{"compound": "monoclinic strontium lanthanum copper selenide (SrLaCuSe3)", "space_group": "P21/m", "system": "(010) facet, d_slab = 8.2 Å", "method": "SG4", "electron affinity χ [eV]": 2.86}